Computed values

We ran hybrid DFT (HSE06) on Fe in an interstitial position in alpha-quartz O₂Si (charge +2, spin 2, about C1 symmetry, nucleus: O with 2 Si at 1.64 to 1.66 Å, 2.46 Å from the atom with the most spin) and found that its oxygen-17 hyperfine interaction tensor eigenvalue closest to zero is -3.87 MHz, its ¹⁷O principal hyperfine coupling constant (middle by magnitude) is -4.00 MHz, its ¹⁷O principal hyperfine coupling constant (largest in magnitude) is -8.67 MHz and its core contribution to the ¹⁷O Fermi contact term is 0.71 MHz.
When a Ti–vacancy defect pair (Ti_Hf–V_O) in monoclinic HfO₂ in P2₁/c (charge -1, spin 1/2, on the O site with 3 Hf at a mean 2.08 Å, about C1 symmetry, nucleus: O with 2 Hf at 2.02 to 2.09 Å and 1 Ti at 2.04 Å, 2.04 Å from the atom with the most spin) is calculated with hybrid DFT (HSE06), the oxygen-17 hyperfine interaction tensor eigenvalue closest to zero is 3.28 MHz, the ¹⁷O principal hyperfine coupling constant (middle by magnitude) is 7.40 MHz, the ¹⁷O principal hyperfine coupling constant (largest in magnitude) is 8.18 MHz and the core contribution to the ¹⁷O Fermi contact term is -0.52 MHz.